Calculated properties

With r²SCAN, we obtain for Sc3TiPd4 [I4/mmm] (remark: metallic, and in good metals electrons carry most of the heat) a B/G of 3.67, a speed of longitudinal sound waves of 4.87 km/s, a S-wave velocity VS of 2.18 km/s, an average speed of sound of 2.46 km/s, a θD of 283 K and a minimum phonon thermal conductivity of 0.77 W/(m·K).

With r²SCAN, we obtain for the La-Pd-Pt-Ga compound La2Pd3PtGa2 [P3m1] a Re(ε) at 633 nm of -2.7 and an imaginary relative permittivity (2nk) at 633 nm of 8.7.